First-principles data

DFT (LDA) run on Ni2Ti (No. 227) finished: atomic volume = 11.7 Å³ per atom